Calculated properties

Pd9CuAl2 (P4/mmm) was studied in r2SCAN, where its worst-axis ρ0λ equals 11.4 ×10⁻¹⁶ Ω m². HfNi2Si3 (I4/mmm, No. 139) was studied in r2SCAN (remark: metallic, and in good metals electrons carry most of the heat), where its ratio of bulk to shear moduli (K/G) equals 1.72, its longitudinal sound velocity vL equals 6.43 km s⁻¹, its transverse speed of sound equals 3.68 km s⁻¹, its Debye-averaged speed of sound equals 4.09 km s⁻¹, its characteristic Debye temperature Θ equals 508 K and its amorphous limit of the lattice thermal conductivity equals 1.3 W/(m·K). ScCo4Sn (F-43m, No. 216) was studied in r2SCAN, where its Sc spin moment magnitude (with SOC) equals 0.31 μ_B, its Co spin moment magnitude (with SOC) equals 1.93 μ_B and its total spin magnetization with SOC equals 6.96 μB per formula unit. Na2Y(CO3)2(OH) (C2/c, No. 15) was studied in r²SCAN with spin–orbit coupling, where its valence-band spin splitting equals 0.00 meV, its valence-band spin-splitting coefficient α equals 0.00 eV Å, its conduction-band spin splitting Δc equals 0.00 meV and its spin-splitting parameter α of the conduction band equals 0.00 eV Å. Rb2Ac2USe6 (C2/m, No. 12) was studied in r²SCAN+rVV10, where its conduction-band density-of-states effective mass equals 11 m_e, its effective density of states for electrons at T = 300 K equals 8.8e+20 cm⁻³, its energy distance to the next-lowest conduction band with the same spin orientation equals 0.11 eV, its density of states effective mass of holes equals 16 m_e, its hole effective density of states (Nv) at 300 K equals 1.6e+21 cm⁻³ and its energy offset ΔE to the next same-spin valence band equals 0.01 eV. CsPb(BF4)Cl2 (P-4m2, No. 115) was studied in r2SCAN, where its E_form equals -2.62 eV/atom. Within r²SCAN+rVV10, C7H5BF2O3 (P21/c, No. 14) is found to have an energy above the convex hull of 339 meV per atom, a cohesive energy per atom of 5.28 eV/atom and a volumetric mass density of 1.76 g/cc. Au2BiSb3 (R-3, No. 148) was studied in r²SCAN+rVV10, where its nearest-neighbour Au–Sb distance equals 2.79 angstrom and its nearest-neighbour Au–Bi distance equals 2.82 angstrom. Within HSE06, C6S4I4 (P-1, No. 2) is found to have a computed energy gap of 1.87 eV. Within r²SCAN+rVV10, C4H4O4Pb (P21/c, No. 14) is found to have an electron effective mass of 1.50 m_e. Within r2SCAN, Sr3Ag4Zn2 (C2/m) (remark: metallic, and in good metals electrons carry most of the heat) is found to have a ratio of bulk to shear moduli (K/G) of 2.58, a longitudinal sound velocity vL of 3.28 km s⁻¹, a transverse speed of sound of 1.66 km s⁻¹, a Debye-averaged speed of sound of 1.86 km s⁻¹, a characteristic Debye temperature Θ of 186 K and an amorphous limit of the lattice thermal conductivity of 0.42 W/(m·K). Within r2SCAN, YCo5P3 (Pnma) is found to have an elastic stiffness constant C11 of 346 GPa, an elastic stiffness constant C12 of 127 GPa, an elastic stiffness constant C13 of 118 GPa, an elastic stiffness constant C22 of 313 GPa, an elastic stiffness constant C23 of 128 GPa and an elastic stiffness constant C33 of 374 GPa. Within r2SCAN, Pd14AgAl (Amm2, No. 38) is found to have a mean atomic volume of 15.0 Å3/atom. Within r2SCAN, LaMg2Cu2Sn2 (R-3m) is found to have an EFG tensor eigenvalue Vzz for Sn of 3.48 ×10²¹ V/m² and an EFG asymmetry (Sn) of 0.00. Within r2SCAN, TiCoCu (Cmcm, No. 63) is found to have a DOS(EF) of 0.28 per eV per atom. Tl3Pu2TiSe6 (C2/m) was studied in r²SCAN+rVV10, where its energy above the convex hull equals 30 meV per atom, its cohesive energy per atom equals 4.21 eV/atom and its volumetric mass density equals 8.08 g/cc.